Calculated properties

According to DFT-r2SCAN, tetragonal GeSi₇ [P4̄m2, No. 115] has a lattice constant a of 3.864 Å, a c lattice constant of 10.93 Å, a crystal density of 2.739 g/cm3 and a mean distance to the closest neighbouring atom of 2.362 Å.